Computed values

- tungsten trisulfide (WS$_3$) (space group P$\bar{4}$2$_1$m): SCAN (remark: doubtful: it includes the strain energy of another functional's geometry) total energy with respect to the P4/nmm structure -162.6 meV atom⁻¹